DFT results

hydrogenated amorphous silicon carbonitride (SiCN:H) with 21% H (modelled as Si46N32C26H28), reaction Si-N + H2O → Si-OH + H-N of one molecule with one Si-N bond, at one 1.79 Å bond picked as typical, with the attacked Si bonded to 3 N and 1 C, and the leaving N to 3 Si at angles of 116° and 120° to the bond by r²SCAN+rVV10 (remark: barely checked against measurements; the glass is a bond-switching model; this glass's gap and easiest reactions may be those of defects; probably about 0.2 eV too low, to judge by coupled cluster on molecules; the attacked bond doesn't fully break; a higher saddle may lie on the way) -> energy of the transition state with respect to the separated reactants (free molecule and glass) 1.41 eV, activation energy relative to the molecule's lowest-energy state next to the bond 1.99 eV